Task: estimate the rigid-ion Morse (force field) result for ordered Mg0.5Zn0.5O (R-3m) (under uniaxial strain of +1.6% in the [0001] direction, other dimensions fixed).
Answer: strain energy per atom 2.422 meV atom⁻¹ and σ_uniaxial (tensile > 0) 5.177 GPa